DFT results

We ran HSE06 ΔSCF on r²SCAN geometries on an O atom (neighbours Zn at 1.91 Å (which has 4 O), Zn at 1.92 Å (4 O), In at 2.09 Å (5 O), Zn at 2.11 Å (5 O); 3.36 Å from the defect) at an O vacancy holding one H (charge -1; as H on metal; the missing O was bonded to 3 In; nearest metals In at 1.9 Å, In at 2.0 Å, In at 2.7 Å, Zn at 3.0 Å and Zn at 3.1 Å) in amorphous oxide of In and Zn in the atomic ratio 2:1 (remark: not checked against measurements; a learned potential made the glass; it may ionize in a larger cell; metals trap two of the electrons, and in HSE06 such forms are almost never as stable as charge +1; without the cell's charged background, about 0.2 eV higher per unit of positive charge) and found that its core-electron binding energy shift ΔCEBE of O 1s from the O mean in the defect-free film is -0.10 eV.

When an O atom (bonded to C; one of 2 alike) of intact adsorbed CoCp(CO)2 on dried amorphous SiO2 surface with strained, exposed Si and a free OH density of 1.4 nm⁻² (adsorbed at an areal density of 0.69/nm²) is calculated with PBEsol ΔSCF on r²SCAN+rVV10 geometries (remark: not checked against measurements; one small patch, and a learned potential made the glass; the surface is metastable, as it has a lower form; at best metastable, as a reacted form is lower), the core-level O 1s binding-energy shift (relative to O bonded to C in gaseous CoCp(CO)2) is 0.97 eV.

When an O atom (neighbours Ga at 1.85 Å (which has 4 O), Ga at 1.94 Å (4 O), Ga at 2.00 Å (5 O), Zn at 2.13 Å (4 O); 3.28 Å from the defect) at an O vacancy (charge +2; the missing O was bonded to 2 Ga and 1 Zn; nearest metals Ga at 2.7 Å, Ga at 3.2 Å, Ga at 3.3 Å, Zn at 3.4 Å and Ga at 3.5 Å) in amorphous oxide of Ga and Zn in the atomic ratio 1:1 is calculated with HSE06 ΔSCF on r²SCAN geometries (remark: not checked against measurements; a learned potential made the glass; includes a lasting rearrangement of the glass; without the cell's charged background, about 0.2 eV higher per unit of positive charge), the core-electron binding energy shift ΔCEBE of O 1s from the O mean in the defect-free film is 1.04 eV.

We ran LAK ΔSCF on r²SCAN geometries on an O atom (neighbours Zn at 2.00 Å (which has 5 O), Zn at 2.02 Å (4 O), Zn at 2.16 Å (5 O), In at 2.18 Å (5 O); 2.75 Å from the defect) at an O vacancy (charge 0; the missing O was bonded to 3 In; nearest metals In at 1.8 Å, In at 1.9 Å, In at 2.2 Å, Zn at 3.4 Å and Zn at 3.5 Å) in amorphous oxide of In and Zn in the atomic ratio 5:1 (remark: not checked against measurements; a learned potential made the glass; it may ionize in a larger cell; includes a lasting rearrangement of the glass) and found that its core-electron binding energy shift ΔCEBE of O 1s from the O mean in the defect-free film is -0.21 eV.

We ran r²SCAN ΔSCF on HSE06 geometries on an O atom (bonded to 2 Si at 1.63 to 1.64 Å with an angle of 136°; 5.8 Å from the defect's centre; 1.5 Å into the amorphous SiO2 from the SiO2/HfO2 interface nearest the channel's lower face) at interstitial H (charge +1; 0.2 Å into the amorphous SiO2 from the SiO2/HfO2 interface nearest the channel's lower face) in a stack of HfO2/SiO2 bilayer on (110) silicon (remark: atoms' shifts narrowly missed their lab check; one small model of the interface) and found that its XPS binding-energy shift of O 1s from the same atom's defect-free value is 0.10 eV.

When an O atom (bonded to 1 Si at 1.58 Å and 1 Hf at 2.00 Å with an angle of 125°; 3.7 Å from the defect's centre; 0.7 Å into the amorphous SiO2 from the interface) at an O vacancy with added 2 F (charge 0; 0.7 Å into the orthorhombic Hf0.5Zr0.5O2 from the interface) in a stack of orthorhombic Hf0.5Zr0.5O2(100) on amorphous SiO2 is calculated with PBEsol ΔSCF on HSE06 geometries (remark: atoms' shifts narrowly missed their lab check; one small model of the interface; the alloy is an ordered stand-in), the XPS binding-energy shift of O 1s from the same atom's defect-free value is -0.84 eV, the initial-state contribution to the O 1s core-level shift relative to the same atom without the defect is -0.99 eV and the O 1s chemical shift due to final-state effects, relative to the same atom in the defect-free system is 0.15 eV.

When an O atom (bonded to 1 H at 0.98 Å, 1 Ga at 1.92 Å and 2 In at 2.23 to 2.47 Å; bonded to the added H; 5.8 Å into the amorphous InGaZnO4 from the interface) at C on O's site with added H (charge +7; 4.6 Å into the amorphous InGaZnO4 from the interface) in a stack of a-Al2O3/a-InGaZnO4 stack is calculated with PBEsol ΔSCF on HSE06 geometries (remark: atoms' shifts narrowly missed their lab check; one small model of the interface; includes a wider rearrangement of the stack; an unsure alignment; atoms move off their sites), the E_B − ⟨E_B⟩ for O 1s (average taken inside the amorphous InGaZnO4 without the defect) is 2.29 eV, the initial-state O 1s CLS vs. the mean line of the defect-free a-InGaZnO4 interior is 1.49 eV and the ΔBE(O 1s), final-state component, w.r.t. avg. BE inside defect-free a-InGaZnO4 is 0.80 eV.

When an O atom (of a hydroxyl; neighbours Ga at 1.97 Å (which has 4 O), Ga at 1.97 Å (5 O); H at 0.983 Å; 0.98 Å from the defect) at interstitial H (charge +1; as a hydroxyl; nearest metals Ga at 2.4 Å, Ga at 2.4 Å, Ga at 2.7 Å, In at 3.1 Å and Ga at 3.1 Å) in non-crystalline In–Ga–Zn oxide with [In]:[Ga]:[Zn] = 1:4:1 is calculated with LAK ΔSCF on r²SCAN geometries (remark: a learned potential made the glass; without the cell's charged background, about 0.2 eV higher per unit of positive charge), the core-electron binding energy shift ΔCEBE of O 1s from the O mean in the defect-free film is 1.65 eV.

When an O atom (bonded to 2 Si at 1.61 to 1.64 Å with an angle of 128°; 3.8 Å from the defect's centre; 0.9 Å into the amorphous SiO2 from the Si0.75Ge0.25/SiO2 interface at the channel's upper face) at P on Si's site with added H (charge 0; 1.9 Å into the Si0.75Ge0.25 from the Si0.75Ge0.25/SiO2 interface at the channel's upper face) in a stack of HfO2/SiO2 on (001) Si0.75Ge0.25 coherently strained to silicon is calculated with PBEsol ΔSCF on HSE06 geometries (remark: atoms' shifts narrowly missed their lab check; one small model of the interface; the alloy is an ordered stand-in), the ΔE_B(O 1s) relative to the average inside the defect-free amorphous SiO2 on the upper channel surface is -0.76 eV, the initial-state contribution to the O 1s core-level shift, referenced to the mean line in the defect-free amorphous SiO2 on the channel's upper face is -0.22 eV and the final-state contribution to the O 1s core-level shift, referenced to the mean line in the defect-free amorphous SiO2 on the channel's upper face is -0.54 eV.

We ran PBEsol ΔSCF on r²SCAN geometries on the aluminum-lanthanum pair (AlZr–LaZr) in ordered Hf0.5Zr0.5O2 in Pc (polar orthorhombic phase, Hf and Zr in alternate (001) planes, charge -2, atom: O with 2 Hf at 2.02 to 2.18 Å and 1 Zr at 2.05 Å, 2.9 Å from the defect) (remark: such values missed their lab check) and found that its O 1s core-level shift relative to the same site in the perfect crystal is -1.02 eV and its O 1s BE shift referenced to the mean over O sites in the pristine host is -0.80 eV.

We ran r²SCAN ΔSCF on an O atom (of a hydroxyl; neighbours Zn at 2.08 Å (which has 5 O), In at 2.16 Å (6 O); H at 0.976 Å; 0.98 Å from the defect) at interstitial H (charge +1; as a hydroxyl; nearest metals In at 2.4 Å, In at 2.4 Å, Ga at 2.4 Å, Zn at 2.6 Å and Zn at 3.2 Å) in amorphous In-Ga-Zn oxide (In:Ga:Zn = 3:1:2) (remark: a learned potential made the glass; without the cell's charged background, about 0.2 eV higher per unit of positive charge) and found that its core-electron binding energy shift ΔCEBE of O 1s from the O mean in the defect-free film is 0.99 eV.

When the aluminum-hydrogen pair (Al_Si–H_i) in zircon-type ZrSiO4 (charge 0, atom: O with 1 H at 0.99 Å, 1 Al at 1.80 Å and 2 Zr at 2.23 to 2.42 Å, 1.0 Å from the defect) is calculated with PBEsol ΔSCF on r²SCAN geometries (remark: such values missed their lab check), the O 1s core-level binding energy shift from the defect-free crystal is 1.61 eV.